When a Si dangling bond (backed by three Si, a centre of the Pb family) with B in place of the Si near the interface of Si4O5N2/Si(001) (0.9 Å into the Si from interface 1) is calculated with HISS (remark: one site in one model; shallow levels aren't counted), the stable charge with the Fermi level at the VBM of Si is 0.00 e and the stable charge with the Fermi level at the CBM of Si is -1 e. When interstitial oxygen near the Si(001)/SiO2 interface (model 2) (5.7 Å into the amorphous SiO2 from interface 2, bonded to 1 O + 1 Si at charge 0, bonded to 2 Si at charge -2) is calculated with HSE06 (remark: one site in one model; shallow levels aren't counted), the stable charge with the Fermi level at the VBM of Si is 0.00 e and the stable charge with the Fermi level at the CBM of Si is -2 e.